Simulation summary

[B3LYP-D4/C-PCM] second transition structure for H₂SO₅ oxidation of the Ge-Si bond in water, GeH(OH)₂-SiH₃ cluster representing SiGe, 3 further explicit waters, etchant at 1 mol/L, its parts already together, multistep oxidation; at this point: Ge-Si breaks and H transfer: Ge-Si bond distance (bond to the leaving group) = 2.478 Å, unsigned wavenumber of the imaginary mode = 59 cm-1
[B3LYP-D4/C-PCM] third transition state in the aqueous oxidation of the Ge-Si bond of Ge(OH)3-SiH3 (a cluster model of SiGe) by peracetic acid with HF, 3 further explicit waters, etchant at 1 mol/L, its parts already together, multistep oxidation; at this point: H transfer: Ge-Si bond distance (bond to the leaving group) = 2.449 Å, unsigned wavenumber of the imaginary mode = 560 cm-1
[B3LYP-D4/C-PCM] transition state in the aqueous cleavage of the Ge-Si bond of Ge(SiH3)(OH)2-SiH3 (a cluster model of SiGe) by HF, no further explicit waters, etchant at 1 mol/L, direct path with no adduct; at this point: Ge-F forms, Ge-Si breaks and H transfer: Ge-Si bond distance (bond to the leaving group) = 2.759 Å, unsigned wavenumber of the imaginary mode = 1077 cm-1, bond-forming Ge–F distance = 2.462 Å, attack angle relative to the bond to the leaving group = 71 deg
[B3LYP-D4/C-PCM] third intermediate in the aqueous oxidation of the Ge-Si bond of Ge(SiH3)2(OH)-SiH3 (a cluster model of SiGe) by H2O2, 3 further explicit waters, etchant at 1 mol/L, multistep oxidation; at this point: with the bond broken and nothing in its place: Ge-Si bond distance (bond to the leaving group) = 4.390 Å
[B3LYP-D4/C-PCM] 1st intermediate of Ge-Si cleavage by aq. OH⁻ (Ge(SiH₃)(OH)₂-SiH₃, cluster model for SiGe), 4 further explicit waters, etchant at 1 mol/L, associative path; at this point: adduct: Ge-Si bond distance (bond to the leaving group) = 2.399 Å
[B3LYP-D4/C-PCM] second intermediate in the aqueous oxidation of the Ge-Si bond of Ge(OH)2-Si on an edge of a ten-atom cage cut from silicon and capped with H, as on a (100) face, with Si elsewhere (a cluster model of SiGe) by H2O2, 3 further explicit waters, etchant at 1 mol/L, multistep oxidation; at this point: with the bond broken and nothing in its place: Ge-Si bond distance (bond to the leaving group) = 3.223 Å